First-principles data

formula  space group  system  functional  remark  result
KNa2Cu3P2  R-3m  Ag substituting for Cu, 1 in 12  DFT (r2SCAN)  doubtful  lattice constant c 19.49 Å
tetragonal scheelite BiVO4  I41/a  In substituting for V, 1 in 4  hybrid DFT (HSE06)  -  lattice constant c 11.76 Å; mean distance from the doped site to its 4 nearest neighbours 2.122 Å; change in volume per atom 2.732 %
scheelite-type ZrSiO$_4$  -  substitutional K on the Zr site, 1 of 4 replaced  DFT (r2SCAN)  -  lattice constant c 11.11 Å; mean distance from the doped site to its 8 nearest neighbours 2.516 Å; change in volume per atom 7.802 %
xifengite (Fe$_5$Si$_3$)  -  substitutional Ti on the Fe site (15-fold site), 1 of 20 replaced  DFT (r2SCAN)  -  lattice constant c 4.662 Å; mean distance from the doped site to its 15 nearest neighbours 2.767 Å; change in volume per atom 1.906 %
ordered Ba$_{0.5}$Sr$_{0.5}$Cl$_2$  R$\bar{3}$m  substitutional O on the Cl site (10-fold site), 1 of 16 replaced  DFT (r2SCAN)  -  lattice constant c 24.34 Å; mean distance from the doped site to its 10 nearest neighbours 3.323 Å; change in volume per atom -1.103 %
CsKSeF$_6$  P312  -  DFT (r2SCAN)  doubtful  lattice constant c 5.812 Å
InGeGaTe$_3$  Fmm2  -  DFT (r2SCAN)  -  lattice constant c 19.07 Å; density 6.284 g/cm³; mean distance to the nearest neighbour 2.870 Å; mean distance from Ge to its 5 nearest neighbours 2.945 Å
InNH5OF4  P-1  -  DFT (r2SCAN)  -  lattice constant c 6.776 Å